Computed values

Calculations on the etch reaction MnCl2(s) + pyridine(g) → MnCl2(py)(g) (py = pyridine) of MnCl2 (bulk) [R-3m] with HSE06-D3(BJ)//r²SCAN+rVV10 (remark: only r2SCAN+rVV10 has a lab check's verdict) yield an overall reaction energy per removed atom of 1.14 eV.

With harmonic transition-state theory on optB88-vdW//rev-vdW-DF2, we obtain for the H-transfer step from adsorbed CH3C(C)CH2 to the Rh(111) surface, CH3C(C)CH2* → CH3C(C)CH* + H* (remark: the same calculation in rev-vdW-DF2 missed its lab check on barriers) a log₁₀ of the forward rate constant k_f (s⁻¹) at 200 °C of 7.6, a log₁₀ of the forward rate constant k_f (s⁻¹) at 300 °C of 8.6, a log₁₀ of the forward rate constant k_f (s⁻¹) at 400 °C of 9.3 and a log10 of the site-normalized backward rate constant in s⁻¹ at unit coverages, 300 °C of 8.2.

Calculations on an O atom (bonded to 3 In at 2.05 to 2.19 Å) in amorphous In-Ga-Zn oxide (In:Ga:Zn = 3:1:2) (defect-free, quenched sample 1) with HSE06 on r²SCAN geometries (remark: such values missed their lab check; a learned potential made the glass) yield a C_Q(¹⁷O) of 6.44 MHz.

With transition-state theory on ωB97M-V//PBE0-D3(BJ), we obtain for the gas-phase reaction Sb(OMe)3 → SbH(OMe)2 + HCHO (remark: not checked against measurements) a log10 k∞ (s⁻¹) at 200 °C of -9.2, a log10 k∞ (s⁻¹) at 300 °C of -5.3 and a log10 k∞ (s⁻¹) at 400 °C of -2.6.

Calculations on aniline adsorbed on hydrogen-passivated Si0.5Ge0.5(100)-(2×1) surface with a single H on every dimer atom (1.22 nm² surface unit cell) with ωB97M-V//r²SCAN+rVV10 (remark: not checked against measurements; one random arrangement of the alloy) yield a molecular adsorption energy (negative if bound) of -0.49 eV.

Calculations on an O atom (of a hydroxyl; neighbours Zn at 1.97 Å (which has 4 O), Zn at 1.98 Å (4 O), Zn at 2.26 Å (4 O); H at 0.973 Å; 0.97 Å from the defect) at interstitial H (charge -1; as a hydroxyl; nearest metals Zn at 2.5 Å, Ga at 2.6 Å, Zn at 2.6 Å, Zn at 2.6 Å and Zn at 2.6 Å) in amorphous Ga-Zn oxide (Ga:Zn = 1:1) with LAK ΔSCF on r²SCAN geometries (remark: a learned potential made the glass; it may ionize in a larger cell; metals trap two of the electrons, and in HSE06 such forms are almost never as stable as charge +1; includes a lasting rearrangement of the glass; without the cell's charged background, about 0.2 eV higher per unit of positive charge) yield a core-electron binding energy shift ΔCEBE of O 1s from the O mean in the defect-free film of 1.33 eV.

Calculations on a substitutional C atom paired with a substitutional S atom (C_Si–S_Si) in diamond cubic silicon (charge +1, spin 1/2, about C3v symmetry, nucleus: Si with 4 Si at 2.35 to 2.36 Å, 5.53 Å from the atom with the most spin, mean of 3 alike) with r²SCAN on HSE06 geometries (remark: sensitive to the k-mesh) yield a local spin population from Voronoi analysis of 0.014 electrons.

With HSE06 hybrid DFT, we obtain for a B-on-O substitution (B_O) in o-hafnium oxide [Pca21] (Wyckoff 4a site, coordinated by 3 Hf and 1 O, mean neighbour distance 2.21 Å) (remark: the host's gap may be too narrow) a transition level ε(-/3-) measured from the VBM of 4.66 eV and a transition level ε(-/3-) measured down from the CBM of 1.41 eV.

With PBEsol on r²SCAN+rVV10 geometries, we obtain for a short-circuited TiN(111)/Al0.67Sc0.33N(0001)/TiN(111) capacitor with a wurtzite film and Ti-terminated electrodes (8 cation planes thick, ordered alloy with zigzag chains of the rarer cation, at +2% biaxial strain, rock-salt TiN strained to fit the film, abrupt single-domain model) (remark: the same calculation in HSE06 missed its lab check; a band edge may be pinned at the Fermi level) an electron Schottky barrier height with polarization pointing away from the interface of 0.30 eV, a conduction-band offset from the electrode Fermi level (P toward the interface) of 1.24 eV, a hole Schottky barrier height with polarization pointing away from the interface of 2.27 eV and a depth of the valence-band maximum below the electrode Fermi level (P toward the interface) of 1.33 eV.

With r²SCAN on r²SCAN+rVV10 geometries, we obtain for a surface W atom (bonded to 10 W, and to O of the adsorbate; 0.1 Å above the adsorbate-free surface's top heavy atom; one of 3 alike) beside reacted NO (split into N (on W) and O (on W)) on pristine W(110) (coverage 0.88 × 10¹⁴ cm⁻²) (remark: other products may be lower) an atoms-in-molecules (AIM) charge on W in the ground state of 0.32 e, a Bader atomic charge q(W) in the core-hole final state, hole charge counted of -0.23 e and a range of initial-state W 4f7/2 core-level shifts among like atoms (max − min) of 0.29 eV.

With ωB97M(2)//PBE0-D3(BJ), we obtain for the gas-phase reaction BMe2(O2CH) → BHMe2 + CO2 (remark: not checked against measurements) a one-step activation enthalpy at 298 K of 143.7 kJ/mol.

With HSE06+D3(BJ)//r²SCAN+rVV10, we obtain for a 6-atom Ir cluster on monolayer WSe2 (unreacted with the surface) (remark: the same calculation in r2SCAN+rVV10 missed its lab check) an energy of the heaped or upright form less the flat-lying form of -1.53 eV.

With harmonic transition-state theory on optB88-vdW//rev-vdW-DF2, we obtain for the reaction Me-amd* → CH3NC(CH2)NCH3* + H* on Si-terminated MnP-type RhSi(011) (axes b < a < c) (Me-amd: N,N'-dimethylacetamidinate) (remark: the same calculation in rev-vdW-DF2 missed its lab check on barriers) a log₁₀ of the forward rate constant k_f (s⁻¹) at 200 °C of 1.4, a log₁₀ of the forward rate constant k_f (s⁻¹) at 300 °C of 3.4, a log₁₀ of the forward rate constant k_f (s⁻¹) at 400 °C of 4.7 and a log10 of the site-normalized backward rate constant in s⁻¹ at unit coverages, 300 °C of 8.2.

With rev-vdW-DF2, we obtain for the reaction SiH3CH3* → CH3* + SiH3* on Ni-terminated δ-Ni2Si(100) (axes b < a < c) (remark: this method missed its lab check; it probably has a faster way to split; an earlier saddle may be higher) an activation energy from the adsorbed reactant of 0.93 eV and an E_TS relative to the gas-phase reactant of -0.87 eV.

Calculations on substitutional Hf at the Si site 2.5 Å below the Ni/Si-terminated NiSi(111) surface (crystal axes b, a, c in order of increasing length) with RPBE on rescaled rev-vdW-DF2 geometries (remark: the same calculation in rev-vdW-DF2 missed its lab check on pure metals) yield a formation energy of substitutional Hf on the Si site (referenced to the elemental solids) of 0.11 eV and an energy of segregation from the corresponding site 4.9 Å deep to this site (negative if favorable) of -0.38 eV.

With transition-state theory on optB88-vdW//r²SCAN+rVV10, we obtain for the reaction BuSH → SBu* + H* (by S-H scission; BuSH = butanethiol) on amorphous InGaZnO4 with 6.9 OH/nm² (A = 1.16 nm², P = 10 Pa) (remark: r2SCAN+rVV10 missed its lab check on sticking probabilities; a lower path may exist; one patch of a glass that a learned potential made; the slab has a lower form; with estimated vibrations) a log10 of the forward rate constant from the adsorbed state (s⁻¹) at 250 °C of 8.9.

With scalar-relativistic ωB97M-V, we obtain for an isolated pair of neutral H and Ru atoms (lowest electronic state found, classical scattering by the repulsive part of the potential, by centre-of-mass energy) (remark: not checked against measurements) a momentum-transport cross section for collisions at 100 eV of 1.04 Å², a momentum-transport cross section for collisions at 300 eV of 0.511 Å², a momentum-transport cross section for collisions at 1000 eV of 0.179 Å² and a momentum-transport cross section for collisions at 3000 eV of 0.0566 Å².

With PBE0-D3(BJ)//ωB97X-D3(BJ), we obtain for the gas-phase ion-pair formation e⁻ + SiH3CH2SiH2Me → SiH3CHSiH2CH3⁺ (rearranged) + H⁻ + e⁻ (parent molecule: 1,3-disilabutane) (remark: not checked against measurements) a 0 K thermochemical threshold energy of 9.38 eV.

With r2SCAN meta-GGA, we obtain for Mn occupying an interfacial Si site in the coincidence-matched Si-terminated CoSi2(111)/β-Si3N4(0001) heterostructure (site of lowest segregation energy, one solute atom per 0.49 nm², near-coincidence match of 4:1 surface cells, in-plane rotation 0°, misfit accommodated by straining Si3N4 -1.2% and -1.2%) (remark: an idealized interface, with no sites tried inside the Si3N4) a distance between the manganese solute and its closest cobalt neighbor of 2.32 Å, a distance between the manganese solute and its closest silicon neighbor of 2.66 Å, an atoms-in-molecules (AIM) charge of the Mn solute atom of 0.66 e, an on-site moment of the Mn solute by Hirshfeld population analysis of 2.75 μ_B and a V_Voronoi of the Mn solute of 13.6 Å³.

Calculations on the reaction InCl3* + PMe3(g) → InCl3(PMe3)* at a top In atom (originally bonded to 5 O) on (111)-oriented bixbyite In2O3 with a clean surface (surface unit cell of 1.78 nm²) with rev-vdW-DF2//r²SCAN+rVV10 (remark: not checked against measurements; a state may be metastable; the last uptake includes an O atom's return to its site) yield a ΔE of ligand uptake of -1.05 eV.

With r²SCAN+rVV10, we obtain for the ligand transfer F* + Si(CH3)3(NMe2) → NMe2* + SiF(CH3)3, which hands NMe2 to a top Al atom (originally bonded to 3 O and 3 F) on fluorinated α-Al2O3(0001), θ(F) = 15.3 nm⁻² (surface unit cell of 1.37 nm²) (remark: this method missed its lab check on barriers; a higher saddle may lie on the way; a surface atom is also pulled from its site; the product has a lower form) an overall barrier including desorption (largest rise from any state to a later one) of 2.93 eV.

Calculations on a shorted capacitor of polar (Pca21) Hf0.5Zr0.5O2 (001) between W(110) electrodes (8 cation planes thick, ordered alloy, bcc W strained to fit the film, single domain, polarization counted from cubic fluorite, with Si in place of all the outermost cations at its top interface, polarized toward the top interface, at the interface that the polarization points away from) with r²SCAN+rVV10 (remark: not checked against measurements) yield a N_contacts/A for Zr(film)–W(electrode) of 13.9 per nm², a length of the shortest contact between zirconium in the film and tungsten in the electrode of 2.93 Å and an average Zr(film)–W(electrode) bond length of 3.40 Å.

With r²SCAN with HSE06 band edges, we obtain for a Zn-on-Al substitution (Zn_Al) in B3 aluminum phosphide (remark: a further charge may be stable; this method missed its lab check) a most positive stable charge of 0.00 e and a lowest thermodynamically stable charge state of -1 e.

With DD-PBE0, we obtain for a substitutional fluorine impurity (F_O) in an amorphous oxide of In and Zn in the atomic ratio 1:1 (n-type limit (E_F at the CBM), chemical potentials set by ½F2 and ½O2, original first shell of the O site: Zn at 1.95 Å, In at 2.05 and 2.11 Å) (remark: a learned potential made the glass; not checked against measurements; one site in one model) an E^f (q = +1) of -1.05 eV.